Calculated properties

1. RuY3 (Cmcm): r2SCAN ε′(633 nm) 0.39, ε2 at 633 nm 20
2. Y5Ga2Bi (I4/mcm): r2SCAN ε′(633 nm) -0.35, ε2 at 633 nm 15
3. Pt4RhMo (C2/m): r2SCAN ε′(633 nm) -12, ε2 at 633 nm 40
4. Al7MgLa8O24 (Pm-3m): r2SCAN ε′(633 nm) 3.9, ε2 at 633 nm 0.04